{"formula": "cobalt(II) bromide", "case": "atomically thin sheet", "xc": "HSE06", "total magnetic moment per atom [Bohr magnetons per atom]": 1.00}